compound, symmetry, system, functional, result
PbZnF6, R-3, electrons, r2SCAN + SOC, maximum power factor divided by relaxation time at room temperature 3.3 ×10¹⁰ W/(m K² s); maximum power factor divided by relaxation time at 600 K 9.1 ×10¹⁰ W/(m K² s); maximum power factor divided by relaxation time at 900 K 16 ×10¹⁰ W/(m K² s)
LuCuO2, R-3m, holes, r2SCAN + SOC, maximum power factor divided by relaxation time at room temperature 43 ×10¹⁰ W/(m K² s); maximum power factor divided by relaxation time at 600 K 62 ×10¹⁰ W/(m K² s); maximum power factor divided by relaxation time at 900 K 70 ×10¹⁰ W/(m K² s)
monoclinic AgAlTeSe, Cc, holes, HSE06 + SOC, maximum power factor divided by relaxation time at room temperature 13 ×10¹⁰ W/(m K² s); maximum power factor divided by relaxation time at 600 K 27 ×10¹⁰ W/(m K² s); maximum power factor divided by relaxation time at 900 K 35 ×10¹⁰ W/(m K² s)
CdI2-type nickel(IV) oxide, -, mobile electrons, HSE06 + SOC, maximum power factor divided by relaxation time at room temperature 23 ×10¹⁰ W/(m K² s); maximum power factor divided by relaxation time at 600 K 65 ×10¹⁰ W/(m K² s); maximum power factor divided by relaxation time at 900 K 100 ×10¹⁰ W/(m K² s)
monoclinic PbP7, P2_1/c, holes, HSE06 + SOC, maximum power factor divided by relaxation time at room temperature 6.7 ×10¹⁰ W/(m K² s); maximum power factor divided by relaxation time at 600 K 19 ×10¹⁰ W/(m K² s); maximum power factor divided by relaxation time at 900 K 29 ×10¹⁰ W/(m K² s)
rhombohedral thallium(I) hexafluoroantimonate, R-3m, mobile electrons, r2SCAN + SOC, maximum power factor divided by relaxation time at room temperature 12 ×10¹⁰ W/(m K² s); maximum power factor divided by relaxation time at 600 K 30 ×10¹⁰ W/(m K² s); maximum power factor divided by relaxation time at 900 K 44 ×10¹⁰ W/(m K² s)
LaCuS2, P21/c, holes, HSE06 + SOC, peak relaxation-time-normalized power factor at room temperature with S at least 100 μV K⁻¹ in absolute value 4.2 ×10¹⁰ W/(m K² s); peak relaxation-time-normalized power factor at 600 K with S at least 100 μV K⁻¹ in absolute value 15 ×10¹⁰ W/(m K² s)
rhombohedral AuIrSe2, R-3m, holes, HSE06 + SOC, maximum power factor divided by relaxation time at room temperature 12 ×10¹⁰ W/(m K² s); maximum power factor divided by relaxation time at 600 K 25 ×10¹⁰ W/(m K² s); maximum power factor divided by relaxation time at 900 K 38 ×10¹⁰ W/(m K² s)